orthorhombic ordered Mg₀.₅Zn₀.₅S₀.₂₅Te₀.₇₅ (Pmm2) / PET-OMat-S (machine-learned potential) / energy of formation -0.74 eV/atom
Hf3Ru3BiAs2 (P3) / DFT-PBE (remark: doubtful: it includes the strain energy of another functional's geometry) / energy of formation -0.44 eV/atom